compound	system	method	remark	ground-state QTAIM charge of W [e]	Bader charge on W in the core-hole state, including the charge of the hole [e]
clean W(110)	surface W atom (bonded to 10 W, and to C of the adsorbate; level with the adsorbate-free surface's top heavy atom) beside the adsorbed product of the step Et* → CH2=CH2* + H* (earlier: Et is adsorbed alone), coverage 0.88 per nm²	r2SCAN on r2SCAN+rVV10 geometries	the product may have lower forms	0.15	-0.43